Computed values

TaVS5 (Cmmm) by DFT-r2SCAN → D_calc 2.944 g cm⁻³, average distance from each atom to its closest neighbor 2.248 Å, a-axis length 9.004 Å, b 11.06 Å, lattice constant c 8.886 Å, average S-site bond length (2 nearest neighbors) 2.285 Å
cubic perovskite MoNaO3 by DFT-PBEsol → D_calc 4.811 g cm⁻³, average distance from each atom to its closest neighbor 2.091 Å, a-axis length 3.862 Å, shortest interatomic distance involving Mo 1.931 Å
intermetallic Sc2Pb (P63/mmc) by DFT-PBE → D_calc 6.946 g cm⁻³, average distance from each atom to its closest neighbor 3.014 Å, a-axis length 5.124 Å, lattice constant c 6.248 Å, average Pb-site bond length (11 nearest neighbors) 3.200 Å
PdTe2 (palladium ditelluride) (Pbca) by rVV10 → D_calc 7.746 g cm⁻³, average distance from each atom to its closest neighbor 2.795 Å, a-axis length 6.757 Å, b 6.780 Å, average Te-site bond length (3 nearest neighbors) 2.800 Å; vs expt.: PdTe2 (Cd(OH)2 (C6) type, P-3m1): density = 8.33 g/cm³ (single crystal, pycnometry)
In2GeSnO7 (Cm) by DFT-PBE → D_calc 5.640 g cm⁻³, average distance from each atom to its closest neighbor 1.907 Å, a-axis length 6.698 Å, b 9.082 Å, lattice constant c 5.259 Å, β (conventional cell) 101.2 deg
cubic lead titanate by DFT-PBE → D_calc 8.082 g cm⁻³, average distance from each atom to its closest neighbor 2.146 Å, a-axis length 3.964 Å, average Ti-site bond length (6 nearest neighbors) 1.982 Å; vs expt.: a = 3.97 Å (cubic); PbTiO3 (tetragonal, P4mm): density = 7.95 g/cm³ (single crystal, 293 K)
YScAlN3 (yttrium scandium aluminum nitride) (P3m1) by DFT-PBEsol → D_calc 4.992 g cm⁻³, average distance from each atom to its closest neighbor 2.210 Å, a-axis length 3.180 Å, lattice constant c 7.704 Å, average Al-site bond length (6 nearest neighbors) 2.148 Å
As2CO5 (Imm2) by PBE+D3(BJ) → D_calc 4.318 g cm⁻³, average distance from each atom to its closest neighbor 1.635 Å, a-axis length 3.113 Å, b 4.509 Å, lattice constant c 13.25 Å, mean distance between the As site and its first-shell neighbors 2.198 Å
MoSiAs (P4/nmm) by DFT-PBE → D_calc 7.076 g cm⁻³, average distance from each atom to its closest neighbor 2.570 Å, a-axis length 3.467 Å, lattice constant c 7.769 Å, average Mo-site bond length (9 nearest neighbors) 2.656 Å
Mo3SnS8 (molybdenum tin sulfide) (P-6m2) by PBE+D3(BJ) → D_calc 5.004 g cm⁻³, average distance from each atom to its closest neighbor 2.447 Å, a-axis length 3.258 Å, lattice constant c 23.93 Å, average Sn-site bond length (6 nearest neighbors) 2.512 Å
Hf3Sn3N8 (hafnium tin nitride) (R3) by DFT-PBEsol → D_calc 7.870 g cm⁻³, average distance from each atom to its closest neighbor 2.039 Å, a-axis length 10.60 Å, lattice constant c 6.530 Å, average Sn-site bond length (4 nearest neighbors) 2.055 Å
BiSbS3 (C2/m) by PBE+D3(BJ) → D_calc 5.822 g cm⁻³, average distance from each atom to its closest neighbor 2.573 Å, a-axis length 14.22 Å, b 3.854 Å, lattice constant c 8.917 Å, β (conventional cell) 94.83 deg
intermetallic PdIn (Pm-3m) by DFT-PBEsol (remark: doubtful) → D_calc 10.72 g cm⁻³
Mn2Ni2N (manganese nickel nitride) (Cmmm) by DFT-PBEsol → D_calc 7.857 g cm⁻³, average distance from each atom to its closest neighbor 1.901 Å, a-axis length 5.965 Å, b 6.290 Å, lattice constant c 2.718 Å, mean distance between the Ni site and its first-shell neighbors 1.904 Å
Cd3MgSe4 (cadmium magnesium selenide) (P-43m) by DFT-PBEsol → D_calc 5.109 g cm⁻³, average distance from each atom to its closest neighbor 2.594 Å, a-axis length 6.038 Å, average Mg-site bond length (4 nearest neighbors) 2.574 Å
LiSrP (lithium strontium phosphide) (P-62m) by DFT-PBEsol → D_calc 3.201 g cm⁻³, average distance from each atom to its closest neighbor 2.864 Å, a-axis length 7.243 Å, lattice constant c 4.300 Å, average Sr-site bond length (15 nearest neighbors) 3.367 Å